DFT results

Within MS0, substitutional lanthanum on the hafnium site (La(Hf)) (site 2 of 2) in Hf2TaSnS8 (space group P3m1) (site fraction 1/8) (remark: doubtful: it includes the strain energy of another functional's geometry) is found to have a substitution energy of 1.81 eV.
Within DFT-r2SCAN, Zn substituting for Si in Ti5Si3 (space group P63/mcm) (1 in 18) is found to have a substitution energy of 1.85 eV.
Substitutional tungsten on the niobium site (W(Nb)) in TiNbCo4Ag2 (space group P-4m2) (site fraction 1/4) was studied in PET-OMat-S (machine-learned potential), where its substitution energy equals 1.01 eV.
Within r2SCAN+rVV10+SOC, substitutional calcium on the magnesium site (Ca(Mg)) in ordered Mg0.5Zn0.5Ag (space group Fm-3m) (site fraction 1/8) is found to have a substitution energy of 0.22 eV.